{"compound": "gaseous Si(allyl)Cl3", "system": "name: (allyl)trichlorosilane", "method": "ωB97M-V//ωB97X-D3(BJ)", "contribution of chlorine 3p atomic orbitals to the molecular orbital holding the excess electron in the relaxed anion [%]": 35, "contribution of silicon 3p atomic orbitals to the molecular orbital holding the excess electron in the relaxed anion [%]": 30, "contribution of silicon 3s atomic orbitals to the molecular orbital holding the excess electron in the relaxed anion [%]": 25, "excess-electron orbital weight outside the occupied free-atom shells (relaxed anion) [%]": 5, "√⟨r²⟩ of the excess-electron orbital at the anion's equilibrium structure [Å]": 2.1}
{"compound": "gaseous Sn(CH2tBu)Cl3", "system": "name: trichloro(neopentyl)tin", "method": "ωB97M-V//ωB97X-D3(BJ)", "contribution of chlorine 3p atomic orbitals to the molecular orbital holding the excess electron in the relaxed anion [%]": 34, "contribution of tin 5s atomic orbitals to the molecular orbital holding the excess electron in the relaxed anion [%]": 27, "contribution of tin 5p atomic orbitals to the molecular orbital holding the excess electron in the relaxed anion [%]": 25, "contribution of carbon 2p atomic orbitals to the molecular orbital holding the excess electron in the relaxed anion [%]": 8, "√⟨r²⟩ of the excess-electron orbital at the anion's equilibrium structure [Å]": 2.3}
{"compound": "gaseous SnCl3(O2CH)", "system": "name: trichloro(formato)tin", "method": "ωB97M-V//ωB97X-D3(BJ)", "contribution of chlorine 3p atomic orbitals to the molecular orbital holding the excess electron in the relaxed anion [%]": 43, "contribution of tin 5s atomic orbitals to the molecular orbital holding the excess electron in the relaxed anion [%]": 33, "contribution of tin 5p atomic orbitals to the molecular orbital holding the excess electron in the relaxed anion [%]": 15, "√⟨r²⟩ of the excess-electron orbital at the anion's equilibrium structure [Å]": 2.3}
{"compound": "gaseous GeCl3(Me-amd)", "system": "name: trichloro(N,N'-dimethylacetamidinato)germane", "method": "ωB97M-V//ωB97X-D3(BJ)", "contribution of chlorine 3p atomic orbitals to the molecular orbital holding the excess electron in the relaxed anion [%]": 42, "contribution of germanium 4s atomic orbitals to the molecular orbital holding the excess electron in the relaxed anion [%]": 29, "contribution of germanium 4p atomic orbitals to the molecular orbital holding the excess electron in the relaxed anion [%]": 16, "contribution of nitrogen 2p atomic orbitals to the molecular orbital holding the excess electron in the relaxed anion [%]": 6, "√⟨r²⟩ of the excess-electron orbital at the anion's equilibrium structure [Å]": 2.3}
{"compound": "gaseous SnCl4(py)", "system": "name: tetrachloro(pyridine)tin", "method": "ωB97M-V//ωB97X-D3(BJ)", "contribution of chlorine 3p atomic orbitals to the molecular orbital holding the excess electron in the relaxed anion [%]": 44, "contribution of tin 5s atomic orbitals to the molecular orbital holding the excess electron in the relaxed anion [%]": 36, "contribution of tin 5p atomic orbitals to the molecular orbital holding the excess electron in the relaxed anion [%]": 10, "√⟨r²⟩ of the excess-electron orbital at the anion's equilibrium structure [Å]": 2.4}
{"compound": "gaseous GeCl3(NCO)", "system": "name: trichloro(isocyanato)germane", "method": "ωB97M-V//ωB97X-D3(BJ)", "contribution of chlorine 3p atomic orbitals to the molecular orbital holding the excess electron in the relaxed anion [%]": 47, "contribution of germanium 4s atomic orbitals to the molecular orbital holding the excess electron in the relaxed anion [%]": 30, "contribution of germanium 4p atomic orbitals to the molecular orbital holding the excess electron in the relaxed anion [%]": 14, "√⟨r²⟩ of the excess-electron orbital at the anion's equilibrium structure [Å]": 2.2}
{"compound": "gaseous GeCl3(OSiH3)", "system": "name: trichloro(siloxy)germane", "method": "ωB97M-V//ωB97X-D3(BJ)", "contribution of chlorine 3p atomic orbitals to the molecular orbital holding the excess electron in the relaxed anion [%]": 48, "contribution of germanium 4s atomic orbitals to the molecular orbital holding the excess electron in the relaxed anion [%]": 30, "contribution of germanium 4p atomic orbitals to the molecular orbital holding the excess electron in the relaxed anion [%]": 14, "√⟨r²⟩ of the excess-electron orbital at the anion's equilibrium structure [Å]": 2.2}
{"compound": "gaseous SnCl3(OSiH3)", "system": "name: trichloro(siloxo)tin", "method": "ωB97M-V//ωB97X-D3(BJ)", "contribution of chlorine 3p atomic orbitals to the molecular orbital holding the excess electron in the relaxed anion [%]": 44, "contribution of tin 5s atomic orbitals to the molecular orbital holding the excess electron in the relaxed anion [%]": 33, "contribution of tin 5p atomic orbitals to the molecular orbital holding the excess electron in the relaxed anion [%]": 15, "√⟨r²⟩ of the excess-electron orbital at the anion's equilibrium structure [Å]": 2.3}
{"compound": "gaseous GeCl3(OPh)", "system": "name: trichloro(phenoxy)germane", "method": "ωB97M-V//ωB97X-D3(BJ)", "contribution of chlorine 3p atomic orbitals to the molecular orbital holding the excess electron in the relaxed anion [%]": 46, "contribution of germanium 4s atomic orbitals to the molecular orbital holding the excess electron in the relaxed anion [%]": 29, "contribution of germanium 4p atomic orbitals to the molecular orbital holding the excess electron in the relaxed anion [%]": 14, "√⟨r²⟩ of the excess-electron orbital at the anion's equilibrium structure [Å]": 2.3}
{"compound": "gaseous GeEtCl3", "system": "name: trichloro(ethyl)germane", "method": "ωB97M-V//ωB97X-D3(BJ)", "contribution of chlorine 3p atomic orbitals to the molecular orbital holding the excess electron in the relaxed anion [%]": 40, "contribution of germanium 4s atomic orbitals to the molecular orbital holding the excess electron in the relaxed anion [%]": 25, "contribution of germanium 4p atomic orbitals to the molecular orbital holding the excess electron in the relaxed anion [%]": 23, "contribution of carbon 2p atomic orbitals to the molecular orbital holding the excess electron in the relaxed anion [%]": 5, "√⟨r²⟩ of the excess-electron orbital at the anion's equilibrium structure [Å]": 2.2}
{"compound": "gaseous SnCl4(NMe3)", "system": "name: tetrachloro(trimethylamine)tin", "method": "ωB97M-V//ωB97X-D3(BJ)", "contribution of chlorine 3p atomic orbitals to the molecular orbital holding the excess electron in the relaxed anion [%]": 44, "contribution of tin 5s atomic orbitals to the molecular orbital holding the excess electron in the relaxed anion [%]": 37, "contribution of tin 5p atomic orbitals to the molecular orbital holding the excess electron in the relaxed anion [%]": 8, "contribution of nitrogen 2p atomic orbitals to the molecular orbital holding the excess electron in the relaxed anion [%]": 5, "√⟨r²⟩ of the excess-electron orbital at the anion's equilibrium structure [Å]": 2.4}
{"compound": "gaseous C2HCl3", "system": "name: trichloroethylene", "method": "ωB97M-V//ωB97X-D3(BJ)", "contribution of chlorine 3p atomic orbitals to the molecular orbital holding the excess electron in the relaxed anion [%]": 49, "contribution of carbon 2p atomic orbitals to the molecular orbital holding the excess electron in the relaxed anion [%]": 30, "contribution of carbon 2s atomic orbitals to the molecular orbital holding the excess electron in the relaxed anion [%]": 14, "√⟨r²⟩ of the excess-electron orbital at the anion's equilibrium structure [Å]": 2.0}
{"compound": "gaseous GeCl3(OSiMe3)", "system": "name: trichloro(trimethylsiloxy)germane", "method": "ωB97M-V//ωB97X-D3(BJ)", "contribution of chlorine 3p atomic orbitals to the molecular orbital holding the excess electron in the relaxed anion [%]": 47, "contribution of germanium 4s atomic orbitals to the molecular orbital holding the excess electron in the relaxed anion [%]": 30, "contribution of germanium 4p atomic orbitals to the molecular orbital holding the excess electron in the relaxed anion [%]": 14, "√⟨r²⟩ of the excess-electron orbital at the anion's equilibrium structure [Å]": 2.2}
{"compound": "gaseous SiCl3(NH2)", "system": "name: aminotrichlorosilane", "method": "ωB97M-V//ωB97X-D3(BJ)", "contribution of chlorine 3p atomic orbitals to the molecular orbital holding the excess electron in the relaxed anion [%]": 36, "contribution of silicon 3s atomic orbitals to the molecular orbital holding the excess electron in the relaxed anion [%]": 28, "contribution of silicon 3p atomic orbitals to the molecular orbital holding the excess electron in the relaxed anion [%]": 26, "excess-electron orbital weight outside the occupied free-atom shells (relaxed anion) [%]": 5, "√⟨r²⟩ of the excess-electron orbital at the anion's equilibrium structure [Å]": 2.1}
{"compound": "gaseous Sn(SiMe3)Cl3", "system": "name: trichloro(trimethylsilyl)tin", "method": "ωB97M-V//ωB97X-D3(BJ)", "contribution of chlorine 3p atomic orbitals to the molecular orbital holding the excess electron in the relaxed anion [%]": 34, "contribution of tin 5p atomic orbitals to the molecular orbital holding the excess electron in the relaxed anion [%]": 30, "contribution of tin 5s atomic orbitals to the molecular orbital holding the excess electron in the relaxed anion [%]": 24, "contribution of silicon 3p atomic orbitals to the molecular orbital holding the excess electron in the relaxed anion [%]": 4, "√⟨r²⟩ of the excess-electron orbital at the anion's equilibrium structure [Å]": 2.3}
{"compound": "gaseous SnCl3(NEt2)", "system": "name: trichloro(diethylamido)tin", "method": "ωB97M-V//ωB97X-D3(BJ)", "contribution of chlorine 3p atomic orbitals to the molecular orbital holding the excess electron in the relaxed anion [%]": 36, "contribution of tin 5s atomic orbitals to the molecular orbital holding the excess electron in the relaxed anion [%]": 30, "contribution of tin 5p atomic orbitals to the molecular orbital holding the excess electron in the relaxed anion [%]": 18, "contribution of nitrogen 2p atomic orbitals to the molecular orbital holding the excess electron in the relaxed anion [%]": 9, "√⟨r²⟩ of the excess-electron orbital at the anion's equilibrium structure [Å]": 2.3}